DFT results

We ran TASK on an O vacancy near the interface of HfO2/SiO2 on Si0.5Ge0.5(001) strained to Si (0.1 Å into the amorphous SiO2 from interface 1, the upper (001) face of Si0.5Ge0.5 against SiO2, at a site bonded to 2 Si) (remark: one site in one model; shallow levels aren't counted) and found that its charge state stable throughout the band gap of Si0.5Ge0.5 is 0.00 e.
We ran HISS on an O vacancy near the interface of SiO2 on Si0.5Ge0.5(001) strained to Si (2.1 Å into the amorphous SiO2 from interface 2, at a site bonded to 2 Si) (remark: one site in one model; shallow levels aren't counted) and found that its charge state stable throughout the band gap of Si0.5Ge0.5 is 0.00 e.